Computed values

* the reaction CH3CHCHC* → CH2CHCHC* + H* on Ni(111): RPBE//rev-vdW-DF2 (remark: not checked against measurements) ΔE_r (each adsorbed species calculated separately) -0.06 eV
* transfer of the cyclo[CCHCHCHCH] ligand from adsorbed Ir(cyclo[CCHCHCHCH])(CO)2 to the Al/Ir-terminated IrAl(110) surface to leave adsorbed Ir(CO)2: optB88-vdW//rev-vdW-DF2 (remark: this method puts whole depositions too far uphill) ΔE_r (each adsorbed species calculated separately) 0.42 eV
* Ru–O bond scission in RuO(Me-amd)* to form Ru(Me-amd)* and O* on Ru(10-15), Me-amd: N,N'-dimethylacetamidinate: rev-vdW-DF2 (remark: this method puts whole depositions too far uphill) ΔE_r (each adsorbed species calculated separately) -0.20 eV
* amorphous MgSiO3, reaction Mg-O + H2O → Mg-OH + H-O of one molecule with one Mg-O bond, mean over 3 typical bonds: rev-vdW-DF2 on r²SCAN+rVV10 geometries (remark: the same calculation in r2SCAN+rVV10 missed its lab check on reaction energies; a learned potential made the glass; the search is unsure in glasses with a metal; many such bonds gave no path; at some sites the attacked bond doesn't fully break; at some sites the product is barely a minimum) E(product) − E(empty glass) − E(free molecule) 0.64 eV
* amorphous MoO3, OH coverage 4.1 nm⁻² (native MoOx model), reaction O-H* + MoCl5 → O-MoCl4* + HCl at a full inhibitor layer of 3-hexyne (bound by hexyne + H* → C6H11*; 2.7 per nm²), less one molecule per cell,, 1.46 nm² supercell: HSE06-D3(BJ)//r²SCAN+rVV10 (remark: not checked against measurements; one patch of a glass that a learned potential made) overall energy change of reaction from isolated reactants to isolated products -0.34 eV
* surface step Si2H6* + F* → SiH3SiH2* + HF* on the (110) face of tungsten: RPBE//rev-vdW-DF2 (remark: not checked against measurements; an adsorbate has partly split) ΔE_r (each adsorbed species calculated separately) 1.14 eV
* hydroxylated monoclinic ZrO2(-111) facet bearing 4.5 bridging OH groups per square nanometer, reaction [C4H9S]* + MoCl5 → Cl* + [C4H9S]MoCl4 at a full inhibitor layer of butanethiol (bound by BuSH + OH* → C4H9S* + H2O; 3.0 per nm²), 1.33 nm² supercell: r²SCAN+rVV10 (remark: not checked against measurements) overall energy change of reaction from isolated reactants to isolated products -0.39 eV
* the reaction cyclo[C(O)CH2CH2CHCHCH2CH2CH]* + O* → cyclo[C(O)CH2CHCHCHCH2CH2CH]* + OH* on Cu(111): r²SCAN+rVV10//rev-vdW-DF2 (remark: not checked against measurements) ΔE_r (each adsorbed species calculated separately) -0.46 eV
* otherwise clean Si0.5Ge0.5(001)-2×1, strained to the lattice of Si (−2.0%), reaction Si2H5* → SiH(SiH3)* + H* (decomposition of an adsorbed fragment; the group's H moves to a surface Si atom that is three or more bonds from its site, and its Si atom bonds to a surface Si atom that is bonded to its site) at the two atoms of one dimer (Si-Si2H5 and Si-H), 2.36 nm² cell: RPBE//r²SCAN+rVV10 (remark: not checked against measurements; one random arrangement of the alloy) Δ_rE 0.68 eV
* a-Al2O3 slab with 7.2 surface OH per nm², reaction [C3H7O]* + MoO2Cl2 → Cl* + [C3H7O]MoO2Cl at a full inhibitor layer of isopropanol (bound by iPrOH + OH* → C3H7O* + H2O; 3.6 per nm²), 1.11 nm² supercell: r²SCAN+rVV10 (remark: not checked against measurements; one patch of a glass that a learned potential made; the slab has a lower form) overall energy change of reaction from isolated reactants to isolated products 0.24 eV
* splitting of CHCHCHCC* into C2H2* and CHCC* on the NbSi2(10-12) surface with silicon as the outermost layer: r²SCAN+rVV10//rev-vdW-DF2 (remark: not checked against measurements; the surface itself rearranges) ΔE_r (each adsorbed species calculated separately) 0.25 eV
* a-Si3N4 with 4.3 NH2/nm² and 4.3 NH/nm², reaction N-H* + MoO2Cl2 → N-MoO2Cl* + HCl at a full inhibitor layer of HCOOH (bound by HCOOH + NH2* → CHO2* + NH3; 4.3 per nm²), 1.16 nm² supercell: optB88-vdW//r²SCAN+rVV10 (remark: not checked against measurements; its edge-sharing tetrahedra may be unusually reactive; one patch of a glass that a learned potential made; the separated products may be too high; the slab has a lower form) overall energy change of reaction from isolated reactants to isolated products -0.08 eV
* Pt(111) with 3.7 F per nm² on its terrace, etch step *PtF4 + *F → PtF5(g) (the Pt is an adatom, and takes F from the terrace), 1.07 nm² cell: RPBE//r²SCAN+rVV10 (remark: not checked against measurements; other bonds change too) reaction energy excluding product desorption 0.04 eV
* a-SiO2 slab with 4.1 surface OH per nm², reaction O-H* + Si2H6 → O-SiH2(SiH3)* + H2, 1.45 nm² supercell: r²SCAN+rVV10 (remark: not checked against measurements; one patch of a glass that a learned potential made; the slab has a lower form) adsorbed-product state energy with respect to the isolated reactants -1.02 eV, overall energy change of reaction from isolated reactants to isolated products -0.98 eV, reaction energy for desorption of the gaseous product 0.04 eV
* clean C54-TiSi2(001), reaction C4H10O3P* → C4H9* + HO3P* at a full inhibitor layer of butylphosphonic acid (bound by BuPO3H2 → PC4H10O3* + H*; 3.8 per nm²), 1.57 nm² supercell: optB88-vdW//r²SCAN+rVV10 (remark: r2SCAN+rVV10 missed its lab check on layers' densities and losses; the products may lie far above their lowest places; the slab has a lower form) energy change of reaction, with the products still adsorbed 1.95 eV
* H-terminated Ge(001)-(2×1) except at the reaction site, reaction Cl* + H* → HCl(g) (recombinative desorption) with one atom from each of two neighbouring top atoms that aren't dimerised (GeH-Cl and SnH-H), 2.56 nm² surface cell: r²SCAN+rVV10 (remark: not checked against measurements) energy change of reaction, final state = separated products 0.29 eV, surface reaction energy excluding product desorption 0.13 eV, energy cost of desorbing the gaseous product from the surface 0.17 eV
* surface reaction Al(CH3)(ads) + H(ads) → Al(ads) + CH4(ads) on Al/Ni-terminated NiAl(110): r²SCAN+rVV10//rev-vdW-DF2 (remark: this method puts whole depositions too far uphill) ΔE_r (each adsorbed species calculated separately) 1.00 eV
* SiC* → C* + Si* on Al/Co-terminated CoAl(110): rev-vdW-DF2 (remark: not checked against measurements) ΔE_r (each adsorbed species calculated separately) -0.61 eV
* splitting of chemisorbed CH3CH into adsorbed CH2CH and a hydrogen adatom on Si-terminated NiSi2(111): RPBE//rev-vdW-DF2 (remark: not checked against measurements) ΔE_r (each adsorbed species calculated separately) -0.16 eV
* (2×1)-reconstructed Si(100) carrying one F on every dimer atom, etch step (*Si)SiF3 + F(g) → *Si• + SiF4(g) (F• breaking the last Si-Si back bond; once the site has reacted with 2 F2; Ge in place of one of the site's Si neighbours), 1.18 nm² surface cell: RPBE//r²SCAN+rVV10 (remark: not checked against measurements) ΔE_r from isolated reactants to desorbed products -5.01 eV
* BH2OC(CH3)(CHC(CH3)(O))(a) → BHOC(CH3)(CHC(CH3)(O))(a) + H(a) on iridium(111): r²SCAN+rVV10//rev-vdW-DF2 (remark: not checked against measurements) ΔE_r (each adsorbed species calculated separately) 0.02 eV
* clean Mo(110), reaction Mo(CO)6 → Mo(CO)5* + CO* at a full inhibitor layer of trimethylamine (bound by NMe3 → C3H8N* + ½ H2; 3.3 per nm²), 1.54 nm² supercell: rev-vdW-DF2//r²SCAN+rVV10 (remark: not checked against measurements) adsorbed-product state energy with respect to the isolated reactants -1.98 eV
* threefold-coordinated (sp²) amorphous BN, reaction B-N + NH3 → B-NH2 + H-N of one molecule with one B-N bond, attack on the B of an BN3 unit at one 1.48 Å bond chosen for a low saddle point, leaving N shared by 3 B at 102° and 143° to that bond: PBE0-D3(BJ) on r²SCAN+rVV10 geometries (remark: the same calculation in r2SCAN+rVV10 missed its lab check on reaction energies; the glass is a bond-switching model; other bonds change too) E(product) − E(empty glass) − E(free molecule) -2.63 eV
* a-HfO2 slab with 6.7 surface OH per nm², reaction O-[C3H9Si]* + Hf(NMe2)4 → O-Hf(NMe2)3* + [C3H9Si]NMe2 (Hf(NMe2)4 = tetrakis(dimethylamido)hafnium) at a full inhibitor layer of methoxytrimethylsilane (bound by SiMe3(OMe) + H* → SiC3H9* + CH4O; 2.5 per nm²), 1.19 nm² supercell: HSE06-D3(BJ)//r²SCAN+rVV10 (remark: not checked against measurements; one patch of a glass that a learned potential made; other bonds change too) adsorbed-product state energy with respect to the isolated reactants -0.29 eV, overall energy change of reaction from isolated reactants to isolated products -0.28 eV